Simulation summary

| Formula | Symmetry | Case | Method | Calculated E_gap [eV] |
|---|---|---|---|---|
| Sc₄HgAs₄Se | R3m | +3% [112̄0] uniaxial strain | mTASK | 2.22 |
| LiPd₂Ca₂ | Immm | - | HISS | 0.00 |